First-principles data

With hybrid DFT (HSE06), we obtain for an N dangling bond (backed by two Si and one Ga) with added F near the interface of Si3N4 on the polar faces of GaN (1.4 Å into the amorphous Si3N4 from interface 1, the Ga face, (0001), of GaN against Si3N4) (remark: one site in one model; the site was built around H, so may be tight; a lower structure may be missing; not checked against measurements) a F binding energy (positive if bound) relative to interstitial F 4.7 Å into amorphous Si3N4, Fermi level at mid-gap of GaN of -1.47 eV and an Eb,F (positive if bound) w.r.t. interstitial F 4.7 Å into amorphous Si3N4 at EF = EC(GaN) of -4.68 eV.